When gaseous CrCp(CO)(NO)⁺ (doublet, cation of: carbonyl(cyclopentadienyl)(nitrosyl)chromium) is calculated with ωB97X-D3(BJ) (remark: a ground state's spin is unsure), the Hirshfeld spin population of the CO ligand is 0.04 and the Hirshfeld spin population on coordinated NO is -1.04.